First-principles data

| crystal | symmetry | method | interlayer sliding barrier [meV/Å^2] | energy barrier for interlayer sliding at the more resistant gap if two exist [meV/Å^2] |
|---|---|---|---|---|
| 3R-WSe2 | R3m | r2SCAN+rVV10 | 1.67 | 1.67 |